First-principles data

We ran TASK on In4Al2Sb3As3 (P-4m2) (ε_biax = -1.2% in the (001) plane) and found that its computed lowest direct band-gap energy E_dir is 0.700 eV. We ran SCAN+rVV10 on Rb2NaNF6 (Fm-3m) and found that its conduction-band effective mass is 1.50 m_0. When AlSCl (R3m) is calculated with HSE06+BSE, the binding energy of the first direct exciton is 0.557 eV, the first bright exciton energy E_X is 4.577 eV, the strong-absorption onset (α = 10 μm⁻¹) is 4.475 eV, the 589 nm reflectivity is 12.67 % and the n at 589 nm is 2.105. When Pd2AuNiSn4 (P-3m1) is calculated with GGA-PBEsol, the minimum optical phonon frequency ω_min at the Γ point (imaginary modes negative) is 61.12 1/cm.